Ho2Tm2Ir3 (space group R-3m) was studied in DFT (r2SCAN), where its density equals 13.74 g/cm³, its energy above competing phases equals -5 meV/atom and its states at Fermi level equals 0.45 per eV per atom.
Within DFT (r2SCAN), famatinite-type Cu₃SbSe₄ is found to have a density of 5.76 g/cm³, an energy above competing phases of -6 meV/atom, a cohesive energy of 3.28 eV/atom and a states at Fermi level of 0.24 per eV per atom. As measured, it has a density of 6 g/cm³ (298 K, pycnometric).
Bi₈Te₃ (space group R-3m, rhombohedral) was studied in rev-vdW-DF2, where its density equals 8.79 g/cm³, its energy above competing phases equals 9 meV/atom and its states at Fermi level equals 0.07 per eV per atom.
Within DFT (r2SCAN), Ga₂SrS₄ (space group Cccm, orthorhombic) is found to have a density of 3.53 g/cm³, an energy above competing phases of 14 meV/atom and a cohesive energy of 4.12 eV/atom.